First-principles data

## parallel bilayer of MgCl2 on GaS with its upper layer shifted 5/6 of the cell's long diagonal from AbbA AbC stacking, sites lettered from the bottom, anions in capitals, strained to a common lattice, AbbA BcA is at 1/3
r²SCAN+rVV10 results
remark: not checked against measurements
energy measured from the AbbA BcA stacking sequence: 32.25 meV per unit cell
interlayer spacing d (between the facing atomic planes): 3.512 angstrom
potential step (top vacuum minus bottom vacuum): 53.9 mV